According to GGA-PBEsol, As1 Li1 O3 (R-3c, #167) (+1.5% biaxial strain in the (0001) plane, other dimensions held) has an energy relative to the unstrained structure of 1.696 meV per atom and an average of the two in-plane principal stresses (tension taken as positive) of 2.096 GPa.

According to PET-OMat-S (machine-learned potential), B1 Ni1 (P6_3/mmc, #194) (+2% biaxial strain in the (0001) plane) has an energy relative to the unstrained structure of 7.357 meV per atom and an average of the two in-plane principal stresses (tension taken as positive) of 6.600 GPa.

At the PET-OMat-S (machine-learned potential) level, an ultrathin sheet of In2 Se1 Te1 (+1% biaxial strain in its plane) shows an energy relative to the unstrained structure of 1.406 meV per atom and an average in-plane stress σ_2D (+ tensile, − compressive) of 0.559 N/m.

According to PET-OMat-S (machine-learned potential), Fe2 Mn1 Ni5 Pd4 (Pmm2, #25) (+1% biaxial strain in the (001) plane) has an energy relative to the unstrained structure of 1.570 meV per atom and an average of the two in-plane principal stresses (tension taken as positive) of 1.918 GPa.

According to GGA-PBE, YLuAl2O6 (P-3m1) (+1.6% biaxial strain in the (0001) plane, other dimensions held) (remark: doubtful) has an energy relative to the unstrained structure of 6.346 meV per atom.

According to PET-OMAD-S (machine-learned potential), Cd1 Se5 Zn4 (I-4m2, #119) (-3% biaxial strain in the (100) plane, other dimensions held) has an energy relative to the unstrained structure of 19.76 meV per atom and an average of the two in-plane principal stresses (tension taken as positive) of -4.784 GPa.

At the PET-OMAD-S (machine-learned potential) level, Ge1 N2 O1 Si1 (P2_1, #4) (+2% uniaxial strain along [010], other dimensions held) shows an energy relative to the unstrained structure of 4.436 meV per atom and a uniaxial tensile stress (negative in compression) of 5.383 GPa.

At the PET-OMat-S (machine-learned potential) level, an ultrathin sheet of S4 Sn1 Zr1 (+1% biaxial strain in its plane) shows an energy relative to the unstrained structure of 1.910 meV per atom and an average in-plane stress σ_2D (+ tensile, − compressive) of 0.753 N/m.

According to SevenNet-0 (machine-learned potential), La2NiAl8 (P4/mmm) (+1.12% shear strain between [001] and [110]) has an energy relative to the unstrained structure of 7.858 meV per atom and a shear stress τ of 0.350 GPa.

At the GGA-PBE level, Mg3 S1 Se2 (P3m1, #156) (-0.5% uniaxial strain along [11-20]) shows an energy relative to the unstrained structure of 0.105 meV per atom and a uniaxial tensile stress (negative in compression) of -0.251 GPa.

At the SevenNet-l3i5+D3(BJ) (machine-learned potential) level, Al1 In1 N5 Sc3 (Cm, #8) (+1.2% biaxial strain in the (100) plane) shows an energy relative to the unstrained structure of 3.907 meV per atom and an average of the two in-plane principal stresses (tension taken as positive) of 4.679 GPa.

At the GGA-PBEsol level, Zr2TiPtSi4 (Pm) (-2% biaxial strain in the (001) plane) shows an energy relative to the unstrained structure of 6.386 meV per atom and an average of the two in-plane principal stresses (tension taken as positive) of -3.518 GPa.